Cd3PBi [No. 67], pressurized to 1 GPa by PBEsol → volume per atom 25 A^3/atom
GaAl5P3As3 [P3m1] by HSE06 → calculated direct band gap 2.542 eV
SrFe2P2 [I4/mmm] by LDA → electronic density of states near the Fermi level (within about 0.2 eV) 0.470 states/eV per atom
Sr3CrN3 [No. 176], uniaxially strained by +1% along [1-100] by PBE → electronic density of states near the Fermi level (within about 0.4 eV) 0.266 states/eV per atom, strain energy E_s 0.293 meV per atom, uniaxial stress (tension positive) 0.547 GPa